With r²SCAN, we obtain for rhombohedral BeB₂N₂ in #166 a density of 2.77 g/cm³, a cohesive energy of 5.69 eV/atom and a states at Fermi level of 0.104 per eV per atom.
Calculations on tetragonal NaCaCu₂H₆ in #123 with r²SCAN yield a density of 3.69 g/cm³, an energy above competing phases of 13 meV/atom, a cohesive energy of 2.75 eV/atom and a states at Fermi level of 0.10 per eV per atom.
Calculations on trigonal Ca₂ZrN₂ in #164 with r²SCAN yield a density of 3.82 g/cm³, an energy above competing phases of 57 meV/atom, a cohesive energy of 5.24 eV/atom and a states at Fermi level of 0.34 per eV per atom.
Calculations on TiCuSiTe in P4/nmm with r²SCAN yield a density of 6.44 g/cm³, an energy above competing phases of 247 meV/atom, a cohesive energy of 4.17 eV/atom and a states at Fermi level of 0.64 per eV per atom.